Computed values

| Crystal | Symmetry | Method | Remark | Result |
|---|---|---|---|---|
| ordered Cd0.75Mg0.25Se0.75Te0.25 | P3m1 | PET-MAD-S 1.6 (machine-learned potential) | - | K0 44 GPa |
| CaAuB | P-6m2 | N12 | - | formation energy from the elements 0.05 eV atom⁻¹ |
| Zr3Sc3Ru2Pt4 | I4/mmm | rev-vdW-DF2 | doubtful: it includes the strain energy of another functional's geometry | enthalpy of mixing ΔH_mix from the P4/mmm end members Sc3RuPt2 and Zr3RuPt2 -10.08 meV/atom |
| CaGa2SiN4 | I-42m | PBEsol | - | min. optical phonon freq. at Γ (imag. as negative) 191.9 1/cm; mean clamped-ion dielectric constant 5.852; n_avg (long-wavelength limit, mean over directions) 2.419; birefringence (ne − no) -0.045 |
| La2Sc2Sn2N | I4/mmm | rSCAN | - | atomic volume 24.6 A^3/atom |
| PbTl2Se2O8 | R-3m | LDA | - | calculated band gap 2.86 eV |
| ordered K0.4Li0.6I | C2/m | MACE-MPA-0+D3(BJ) (machine-learned potential) | - | modulus of rigidity (Hill average) 7.80 GPa; VRH Young's modulus 20.21 GPa; νH 0.295; longitudinal sound velocity vl (polycrystalline) 2.700 km s⁻¹; vt (polycrystal) 1.456 km s⁻¹; Debye temperature ΘD from the average sound velocity 150.7 K |
| PtAgCu2 | P4mm | MACE-MPA-0 (machine-learned potential) | - | min. optical phonon freq. at Γ (imag. as negative) 83.07 1/cm |
| MgY2SnO6 | R-3 | SevenNet-0 (machine-learned potential) | - | atomic volume 12.9 A^3/atom |
| ZnSnN2 (zinc tin nitride) | R-3m | PET-OMAD-S+D3(BJ) (machine-learned potential) | - | formation energy from the elements 0.03 eV atom⁻¹ |
| NiSe | Fm-3m | HISS | doubtful: a missing or small moment may come from starting with too little spin, or none | calculated band gap 0.00 eV |
| In2TeS4 | I4/m | revM11 | - | calculated band gap 7.31 eV |